First-principles data

At the WC level, the Ti-In-Al compound Ti$_2$InAl (space group I$\bar{4}$m2) shows a ΔH$_f$ of -0.3 eV per atom.

At the r2SCAN+D3(BJ) level, YAlB (space group Cmcm) (on the lattice of YAlC) shows a N(E) within ~0.2 eV of E$_F$ of 0.563 states/eV per atom.

At the DFT-PBEsol level, the tungsten ruthenium germanide WRu$_2$Ge (space group P4/mmm) (remark: without LO-TO splitting) shows a highest-frequency Γ mode without LO–TO splitting of 225 cm-1.

According to DFT-r2SCAN, PtCaSiGe$_2$ (space group I4mm) has a lowest ω$_{opt}$(Γ) (< 0 if imaginary) of 104.6 cm-1.